Simulation summary

r2SCAN+U run on Na2Cu5Ge4O14 (P-1, #2) finished: density = 4.54 g/cm³, energy above competing phases = 27 meV/atom
r2SCAN run on La2IrGa (P21/m, #11) finished: density = 8.52 g/cm³, energy above competing phases = 38 meV/atom, cohesive energy = 5.20 eV/atom, states at Fermi level = 0.80 per eV per atom
r2SCAN run on Sr2Cu2ZrS5 (C2/m, #12) finished: density = 4.45 g/cm³, energy above competing phases = -40 meV/atom, cohesive energy = 4.82 eV/atom
r2SCAN+rVV10 run on Mg2HgS3 (Fdd2, #43) finished: density = 4.09 g/cm³, energy above competing phases = 54 meV/atom, cohesive energy = 3.42 eV/atom
r2SCAN run on La5IrS4 (I4/m, #87) finished: density = 6.43 g/cm³, energy above competing phases = 16 meV/atom, cohesive energy = 5.95 eV/atom, states at Fermi level = 0.89 per eV per atom
r2SCAN run on Zr2ZnN (P63/mmc, #194) finished: density = 6.67 g/cm³, energy above competing phases = 113 meV/atom, cohesive energy = 5.47 eV/atom, states at Fermi level = 0.38 per eV per atom
r2SCAN run on Y2Pd3Sn5 (Cmc21, #36) finished: density = 8.23 g/cm³, energy above competing phases = 11 meV/atom, cohesive energy = 4.35 eV/atom, states at Fermi level = 0.43 per eV per atom
r2SCAN run on AgZn2InS4 (I-4) finished: density = 4.57 g/cm³, energy above competing phases = 13 meV/atom, cohesive energy = 3.27 eV/atom
r2SCAN run on Th3IrSe2 (Immm, #71) finished: density = 10.69 g/cm³, energy above competing phases = 7 meV/atom, cohesive energy = 6.59 eV/atom, states at Fermi level = 0.74 per eV per atom
r2SCAN+rVV10 run on Ca3In4Sn (Cmcm, #63) finished: density = 5.22 g/cm³, energy above competing phases = 49 meV/atom, cohesive energy = 3.18 eV/atom, states at Fermi level = 0.37 per eV per atom
r2SCAN+rVV10 run on Sr4CaTe5 (I4/m) finished: density = 4.74 g/cm³, energy above competing phases = 8 meV/atom, cohesive energy = 4.26 eV/atom
r2SCAN run on La2N (R-3m, #166) finished: density = 6.07 g/cm³, energy above competing phases = 25 meV/atom, cohesive energy = 5.23 eV/atom, states at Fermi level = 0.48 per eV per atom
r2SCAN run on MgHg2Se3 (Imm2, #44) finished: density = 6.47 g/cm³, energy above competing phases = 18 meV/atom, cohesive energy = 2.35 eV/atom
r2SCAN run on β-Ca3Al2N4 finished: density = 3.21 g/cm³, energy above competing phases = -10 meV/atom, cohesive energy = 4.96 eV/atom [lab value: Ca3Al2N4 (monoclinic, second polymorph): density = 3.166 g/cm³ (single crystal, calculated from X-ray cell)]
r2SCAN+rVV10 run on stannite Ag2CdGeSe4 finished: density = 5.72 g/cm³, energy above competing phases = 21 meV/atom, cohesive energy = 3.15 eV/atom
r2SCAN run on SrCaGe (Pnma, #62) finished: density = 3.63 g/cm³, energy above competing phases = -32 meV/atom, cohesive energy = 3.31 eV/atom
r2SCAN+U run on Ni9O10 (P-1, #2) finished: density = 6.39 g/cm³, energy above competing phases = 42 meV/atom
r2SCAN+rVV10 run on NdThSb2 (I41/amd, #141) finished: density = 7.99 g/cm³, energy above competing phases = -3 meV/atom, states at Fermi level = 0.43 per eV per atom
r2SCAN run on 6H-perovskite Ba3MgRu2O9 finished: density = 6.35 g/cm³, energy above competing phases = -78 meV/atom, cohesive energy = 5.40 eV/atom
r2SCAN+rVV10 run on MgIn2F8 (C2/m) finished: density = 5.07 g/cm³, energy above competing phases = 18 meV/atom, cohesive energy = 4.37 eV/atom
r2SCAN+U run on double perovskite Ba2MgMoO6 finished: density = 6.14 g/cm³, energy above competing phases = -39 meV/atom
r2SCAN run on BaGdO2 (R-3m, #166) finished: density = 7.81 g/cm³, energy above competing phases = 90 meV/atom, cohesive energy = 5.89 eV/atom, states at Fermi level = 0.30 per eV per atom
r2SCAN run on Zr3Al3C5 (P63/mmc) finished: density = 5.13 g/cm³, energy above competing phases = -3 meV/atom, cohesive energy = 6.68 eV/atom, states at Fermi level = 0.08 per eV per atom [lab value: density = 5.02 g/cm³ (ceramic)]
optB86b-vdW run on orthorhombic SiAs2 (Pbam, #55) finished: density = 4.28 g/cm³, energy above competing phases = -17 meV/atom [lab value: density = 4.3 g/cm³]